Simulation summary

| compound | symmetry | system | theory | remark | electron affinity [eV] | lab value |
|---|---|---|---|---|---|---|
| ilmenite-type ZnTiO3 | R-3 | (0001) surface, 9.2 Å film | r2SCAN | - | 3.03 | - |
| PtRbCsCl6(110) slab | F-43m | 3.7 Å film | HSE06@PBE | - | 4.04 | - |
| CsCdBr3 | P63/mmc | (10-10) surface, 13.2 Å film | PBEsol | - | 2.74 | - |
| Li3PS4(100) slab | I-42m | 5.6 Å film | PBE | - | 3.04 | - |
| scheelite-type ZrGeO4(001) slab | - | 5.3 Å film | PBE0@PBE | - | 2.72 | - |
| SnZr2SiO8(100) slab | I-4m2 | 6.8 Å film | PBE | - | 4.79 | - |
| Ga3PAsSb(11-20) slab | P3m1 | 8.1 Å film | PBEsol | - | 4.07 | - |
| GaSe | - | sheet | PBEsol | - | 3.75 | - |
| AlY3O6(010) slab | Cm | 5.2 Å film | PBEsol | - | 2.03 | - |
| AgHF2(11-20) slab | R-3m | 9.3 Å film | HSE03 | - | 3.51 | - |
| AgY2KO4(010) slab | C2/m | 6.8 Å film | PBEsol | - | 1.47 | - |
| AlBAsSb | R3m | (11-20) surface, 7.8 Å film | PBE | - | 4.39 | - |
| rock-salt NaCl | Fm-3m | (110) surface, 7.9 Å film | HSE06@PBE | - | 1.70 | NaCl (Fm-3m): electron affinity = 0.5 eV (single crystal, from Ag vacuum threshold minus Ag contact barrier, internal photoemission threshold) |
| GeBiScTe4 | - | neutral Te vacancy (next to 3 Ge and 3 Sc) in a sheet, 28-atom cell | HSE06 | doubtful | 4.55 | - |
| wurtzite SiC(10-10) slab | - | 10.7 Å film, hydrogen-capped | RPBE | - | 2.09 | - |
| ZrHfS4 | P2/m | 2D form, 2 layers | PBEsol | - | 5.41 | - |